At the r2SCAN meta-GGA level, LaRhAl2 in Cmcm shows a reflectance at 450 nm of 50 %, a reflectance at 550 nm of 52 %, a reflectance at 633 nm of 55 % and a reflectance at 650 nm of 55 %. According to r2SCAN meta-GGA, Gd4IrCd in F-43m has a magnetic polarization J of 0.27 T and a spin polarization at the Fermi level of -9 %. According to r2SCAN meta-GGA, Gd4C2Cl3 in Pnma has an orbital-resolved DOS at EF for Gd 5d (eV⁻¹ per Gd atom) of 0.42, an orbital-resolved DOS at EF for Gd 4f (eV⁻¹ per Gd atom) of 0.009, an orbital-resolved DOS at EF for C 2p (eV⁻¹ per C atom) of 0.050 and an orbital-resolved DOS at EF for Cl 3p (eV⁻¹ per Cl atom) of 0.022. At the r2SCAN meta-GGA level, Cs2SrP2O6 in R-3m shows an E_hull of 0.0 meV per atom, a cohesive energy (E_coh) of 5.08 eV atom⁻¹ and a ρ of 4.37 g/cm3.